Simulation summary

crystal & space group & method & remark & electron band mass [m_0] \\
\hline
trigonal BaCa2Sb2 & P-3m1, #164 & WC & - & 0.51 \\
monoclinic Ba2Cu2Cd2S5 & C2/m, #12 & r2SCAN meta-GGA & - & 0.27 \\
cubic Ba4Po3Te & Pm-3m, #221 & LDA (VWN) & - & 0.36 \\
ZnAl4As4Se & R3m & PBEsol+SOC & - & 0.34 \\
rhombohedral BaSiF6 & R-3, #148 & HSE06 hybrid DFT & - & 0.56 \\
monoclinic ordered AuAlS0.5Te0.5Se & C2, #5 & r2SCAN meta-GGA & - & 0.24 \\
Ca6Se3TeS2 & C2/m & mBJ & doubtful & 0.47 \\
monoclinic Co2SbAsO2 & P21, #4 & GGA-PBEsol & - & 0.98 \\